Computed values

Compound  Symmetry  Method  Harmonic mean of the directional hole effective masses [m0]  Mixing energy relative to Li3Sb and Li3As in the P63/mmc structure [meV atom⁻¹]
Li18SbAs5  #189  PBEsol  0.461  6.124